We ran DFT (r2SCAN) on Sc3Sb (Pmmn) and found that its average net Bader charge per Sc atom is 0.73 e and its average net Bader charge per Sb atom is -2.18 e.

We ran r2SCAN shifted to the HSE06 gap + spin-orbit coupling on Cs5AuBi2 (R-3m, no. 166) and found that its theoretical absorption onset energy minus bandgap is 0.42 eV, its direct-transition absorption onset at α = 10 × 10⁴ cm⁻¹ is 1.64 eV, its α at 589 nm (direct transitions only) is 22 per μm and its ideal solar conversion efficiency of a 0.5 micron thick PV cell without phonon-assisted absorption is 19.5 %.

When Zr6Rh5Zn (Immm, no. 71) is calculated with DFT (r2SCAN), the principal EFG component V_zz at the Zn site is -1.92 ×10²¹ V/m², the Zn-site field-gradient asymmetry parameter is 0.51, the magnitude of the Zn quadrupole coupling constant is 5.65 MHz and the highest pure quadrupole resonance frequency of zinc is 1.62 MHz.

We ran DFT (r2SCAN) on CdPtF6 (R-3, no. 148) and found that its B/G ratio is 2.02, its longitudinal sound velocity is 2.93 km s⁻¹, its transverse acoustic velocity is 1.60 km s⁻¹, its average sound velocity is 1.78 km s⁻¹, its Debye temperature is 221 K and its minimum lattice thermal conductivity is 0.59 W m⁻¹ K⁻¹.

When Zr4Zn2N (Fd-3m) is calculated with DFT (r2SCAN), the volume-normalised absorption cross-section of a small spherical particle in water over 400–700 nm is 14 μm²/μm³ and the volume-normalised absorption cross-section of a small spherical particle in water over 700–1350 nm is 5.0 μm²/μm³.

We ran DFT (r2SCAN) on Cu4Ge (Imma, no. 74) and found that its real part ε_1 of the complex permittivity for 633 nm light is -13 and its imaginary dielectric function ε_2(633 nm) is 16.

When C2H8N2O3Pt (P212121, no. 19) is calculated with r2SCAN+rVV10, the ΔH_f is -0.57 eV atom⁻¹.

When Cu2Au6Ge (C2/m, no. 12) is calculated with DFT (r2SCAN), the principal EFG component V_zz at the Cu site is -0.66 ×10²¹ V/m², the Cu-site field-gradient asymmetry parameter is 0.26, the magnitude of the Cu quadrupole coupling constant is 3.53 MHz, the highest pure quadrupole resonance frequency of copper is 1.78 MHz, the principal EFG component V_zz at the Ge site is 4.41 ×10²¹ V/m² and the Ge-site field-gradient asymmetry parameter is 0.39.

When BaSrInWO6 (C2/c, no. 15) is calculated with r2SCAN+U, the bulk elastic modulus is 158 GPa.

When NiPd6Zn5 (Cmmm) is calculated with DFT (r2SCAN), the shortest Pd–Zn bond length is 2.58 Å and the shortest Ni–Pd bond length is 2.62 Å.

When LiErSeS (R3m, no. 160) is calculated with hybrid DFT (HSE06) (remark: 4f levels left out), the theoretical E_g is 2.65 eV.

When WMn3B4 (Pm, no. 6) is calculated with DFT (r2SCAN), the ΔH_f is -0.44 eV atom⁻¹.